Ti<sub>4</sub>C<sub>2</sub>PS (P-6m2) by r²SCAN => crystallographic density D<sub>x</sub> 4.616 g/cm3, mean nearest-neighbour (NN) spacing 2.250 Å, unit-cell parameter a 3.196 Å, lattice parameter c 11.33 Å, mean distance d<sub>avg</sub> of the 3 nearest atoms from the Ti site 2.168 Å
Ca<sub>4</sub>OS<sub>3</sub> (Pmn2<sub>1</sub>) by r²SCAN => crystallographic density D<sub>x</sub> 2.248 g/cm3, mean nearest-neighbour (NN) spacing 2.438 Å, unit-cell parameter a 9.065 Å, lattice parameter b 7.891 Å, lattice parameter c 5.629 Å, average distance from the Ca site to the atoms in its nearest-neighbour shell 2.319 Å
MgCd<sub>3</sub>Se<sub>2</sub>S<sub>2</sub> (Cmm2) by r²SCAN => crystallographic density D<sub>x</sub> 4.593 g/cm3, mean nearest-neighbour (NN) spacing 2.527 Å, unit-cell parameter a 8.412 Å, lattice parameter b 8.430 Å, lattice parameter c 5.950 Å, average distance from S to its 4 nearest neighbors 2.537 Å
BeCuAlSe<sub>3</sub> (beryllium copper aluminum selenide) (Cm) by r²SCAN => crystallographic density D<sub>x</sub> 4.633 g/cm3, mean nearest-neighbour (NN) spacing 2.284 Å, unit-cell parameter a 12.73 Å, lattice parameter b 3.833 Å, lattice parameter c 5.476 Å, conventional unit cell angle β 115.5 °